{"formula": "Sr2TiTaO6", "sg": "No. 123", "case": "(001)-plane biaxial strain: -0.75%", "xc": "DFT-PBEsol", "density of electronic states g(E) within roughly 0.2 eV on either side of the Fermi level [states/eV per atom]": 0.197, "energy relative to the unstrained structure [meV per atom]": 2.107, "average of the two in-plane principal stresses (tension taken as positive) [GPa]": -3.369}
{"formula": "PbSiCSn", "sg": "No. 160", "case": "at a pressure of 3 GPa", "xc": "DFT-r2SCAN", "density of electronic states g(E) within roughly 0.2 eV on either side of the Fermi level [states/eV per atom]": 0.288}
{"formula": "L21 MnCo2Ge", "case": "at a pressure of 8 GPa", "xc": "DFT-PBEsol", "density of electronic states g(E) within roughly 0.2 eV on either side of the Fermi level [states/eV per atom]": 0.304, "average band velocity magnitude at EF [10⁵ m/s]": 5.262, "spin polarization ratio near the Fermi energy [%]": 96.08, "highest spin magnetic moment among all atomic sites [μB]": 2.961, "lab value": "MnCo2Ge (L21, Fm-3m) at ambient pressure: ordered moment 3.6 μB (for Mn)"}
{"formula": "Na2InPb", "sg": "F-43m", "xc": "DFT-PBE", "density of electronic states g(E) within roughly 0.2 eV on either side of the Fermi level [states/eV per atom]": 0.643, "average band velocity magnitude at EF [10⁵ m/s]": 6.588}
{"formula": "Sn2TiN2O", "sg": "I4/mmm", "xc": "DFT-r2SCAN", "density of electronic states g(E) within roughly 0.2 eV on either side of the Fermi level [states/eV per atom]": 0.319}
{"formula": "TiNbRu2", "sg": "No. 225", "xc": "DFT-PBEsol", "remark": "doubtful", "density of electronic states g(E) within roughly 0.2 eV on either side of the Fermi level [states/eV per atom]": 0.844}
{"formula": "Pb3SSe2", "sg": "No. 164", "xc": "LDA (VWN)", "density of electronic states g(E) within roughly 0.2 eV on either side of the Fermi level [states/eV per atom]": 0.324}
{"formula": "HfTa", "sg": "No. 65", "xc": "MS2", "density of electronic states g(E) within roughly 0.2 eV on either side of the Fermi level [states/eV per atom]": 1.593}
{"formula": "TaW2N3", "sg": "No. 155", "case": "(0001)-plane biaxial strain: +1%", "xc": "TPSS", "density of electronic states g(E) within roughly 0.2 eV on either side of the Fermi level [states/eV per atom]": 0.474}
{"formula": "D022-TiGa3", "sg": "No. 139", "xc": "DFT-r2SCAN", "density of electronic states g(E) within roughly 0.2 eV on either side of the Fermi level [states/eV per atom]": 0.333, "average band velocity magnitude at EF [10⁵ m/s]": 5.989}
{"formula": "cubic LuH2", "xc": "DFT (LDA)", "density of electronic states g(E) within roughly 0.2 eV on either side of the Fermi level [states/eV per atom]": 0.193, "average band velocity magnitude at EF [10⁵ m/s]": 7.103}
{"formula": "Sr2TiNbO6", "sg": "No. 123", "case": "at a pressure of 9 GPa", "xc": "optB88-vdW", "density of electronic states g(E) within roughly 0.2 eV on either side of the Fermi level [states/eV per atom]": 0.189}
{"formula": "ordered W0.5Mo0.5", "sg": "No. 65", "xc": "DFT-PBE", "density of electronic states g(E) within roughly 0.2 eV on either side of the Fermi level [states/eV per atom]": 0.535}
{"formula": "NbGaC2", "sg": "P-3m1", "xc": "rev-vdW-DF2", "density of electronic states g(E) within roughly 0.2 eV on either side of the Fermi level [states/eV per atom]": 0.120}
{"formula": "SiGe", "sg": "P63/mmc", "xc": "DFT (LDA)", "density of electronic states g(E) within roughly 0.2 eV on either side of the Fermi level [states/eV per atom]": 0.356, "average band velocity magnitude at EF [10⁵ m/s]": 11.16, "arithmetic mean of the Voigt and Reuss shear moduli [GPa]": 32.28, "E_Hill [GPa]": 85.90, "energy difference ΔE with respect to the P-6m2 phase [meV per atom]": 319.8, "Poisson's ratio (Hill)": 0.330}
{"formula": "Y2FeAlO6", "sg": "Fm-3m", "case": "at 20 GPa", "xc": "r2SCAN+rVV10", "density of electronic states g(E) within roughly 0.2 eV on either side of the Fermi level [states/eV per atom]": 0.359, "spin polarization ratio near the Fermi energy [%]": -100, "highest spin magnetic moment among all atomic sites [μB]": 0.869}
{"formula": "ordered Si0.5Ge0.125Sn0.375", "sg": "No. 8", "case": "(001)-plane biaxial strain: -4.5%", "xc": "DFT-PBEsol", "density of electronic states g(E) within roughly 0.2 eV on either side of the Fermi level [states/eV per atom]": 0.214, "energy relative to the unstrained structure [meV per atom]": 34.36, "average of the two in-plane principal stresses (tension taken as positive) [GPa]": -4.929}
{"formula": "ordered In0.5Al0.5P0.5Sb0.5", "sg": "No. 156", "case": "(11-20)-plane biaxial strain: -1%", "xc": "DFT-PBE", "density of electronic states g(E) within roughly 0.2 eV on either side of the Fermi level [states/eV per atom]": 0.078, "energy relative to the unstrained structure [meV per atom]": 1.663, "average of the two in-plane principal stresses (tension taken as positive) [GPa]": -0.985}
{"formula": "Ru3Ir2Co", "sg": "C2/m", "case": "+1% biaxial strain in the (100) plane", "xc": "DFT (LDA)", "density of electronic states g(E) within roughly 0.2 eV on either side of the Fermi level [states/eV per atom]": 1.083, "highest spin magnetic moment among all atomic sites [μB]": 0.008}
{"formula": "B2 AuZn", "sg": "No. 221", "xc": "DFT-PBE", "density of electronic states g(E) within roughly 0.2 eV on either side of the Fermi level [states/eV per atom]": 0.237}
{"formula": "W", "sg": "Im-3m", "xc": "DFT-PBE", "density of electronic states g(E) within roughly 0.2 eV on either side of the Fermi level [states/eV per atom]": 0.449, "average band velocity magnitude at EF [10⁵ m/s]": 7.993, "arithmetic mean of the Voigt and Reuss shear moduli [GPa]": 148.3, "E_Hill [GPa]": 383.1, "c11 [GPa]": 513.0, "c12 [GPa]": 202.7, "lab value": "shear modulus 161 GPa (polycrystal, 293 K), Young's modulus 411 GPa (fiber), C11 523.27 GPa (bcc, single crystal, 300 K), C12 204.53 GPa (bcc, single crystal, 300 K)"}
{"formula": "Hf2S", "sg": "No. 194", "case": "(0001)-plane biaxial strain: -1.6%", "xc": "AM05", "density of electronic states g(E) within roughly 0.2 eV on either side of the Fermi level [states/eV per atom]": 0.459}
{"formula": "Li2AgSn", "sg": "No. 225", "xc": "DFT-PBEsol", "density of electronic states g(E) within roughly 0.2 eV on either side of the Fermi level [states/eV per atom]": 0.285, "average band velocity magnitude at EF [10⁵ m/s]": 10.81, "arithmetic mean of the Voigt and Reuss shear moduli [GPa]": 18.86, "E_Hill [GPa]": 50.07, "c11 [GPa]": 53.10, "c12 [GPa]": 46.09}
{"formula": "ordered Cu2Sb0.5As0.5", "sg": "No. 99", "xc": "AM05", "density of electronic states g(E) within roughly 0.2 eV on either side of the Fermi level [states/eV per atom]": 0.307}
{"formula": "YPdGaO4", "sg": "No. 107", "xc": "DFT-r2SCAN", "remark": "doubtful", "density of electronic states g(E) within roughly 0.2 eV on either side of the Fermi level [states/eV per atom]": 0.104}
{"formula": "Pt2AuAg", "sg": "Pmm2", "case": "on the lattice of Ni2AuAg", "xc": "DFT-PBE", "density of electronic states g(E) within roughly 0.2 eV on either side of the Fermi level [states/eV per atom]": 0.458, "average band velocity magnitude at EF [10⁵ m/s]": 6.404}
{"formula": "Mg4MoN4", "sg": "No. 215", "xc": "DFT-r2SCAN", "density of electronic states g(E) within roughly 0.2 eV on either side of the Fermi level [states/eV per atom]": 0.103, "spin polarization ratio near the Fermi energy [%]": 98.23}
{"formula": "TiWRuPt", "sg": "No. 99", "xc": "DFT-PBE", "density of electronic states g(E) within roughly 0.2 eV on either side of the Fermi level [states/eV per atom]": 0.825, "average band velocity magnitude at EF [10⁵ m/s]": 3.247, "polarization-averaged intraband plasma energy [eV]": 4.138, "in-plane Drude plasma frequency [eV]": 4.592, "c-axis unscreened plasma energy [eV]": 3.030, "ρ0λ averaged over transport directions [10⁻¹⁶ Ω m²]": 11.15}
{"formula": "Mo5Ni", "sg": "No. 65", "case": "at a pressure of 7.5 GPa", "xc": "DFT-PBEsol", "density of electronic states g(E) within roughly 0.2 eV on either side of the Fermi level [states/eV per atom]": 0.987}
{"formula": "SnWS3Se", "case": "free-standing 2D crystal", "xc": "DFT-PBE", "density of electronic states g(E) within roughly 0.2 eV on either side of the Fermi level [states/eV per atom]": 0.228}
{"formula": "CaMnPb2", "sg": "No. 119", "xc": "DFT (LDA)", "density of electronic states g(E) within roughly 0.2 eV on either side of the Fermi level [states/eV per atom]": 0.711, "highest spin magnetic moment among all atomic sites [μB]": 4.171}
{"formula": "MnZn", "sg": "No. 221", "xc": "DFT (LDA)", "density of electronic states g(E) within roughly 0.2 eV on either side of the Fermi level [states/eV per atom]": 0.652, "average band velocity magnitude at EF [10⁵ m/s]": 2.696, "spin polarization ratio near the Fermi energy [%]": -58.36, "arithmetic mean of the Voigt and Reuss shear moduli [GPa]": 47.23, "E_Hill [GPa]": 129.0, "c11 [GPa]": 167.2}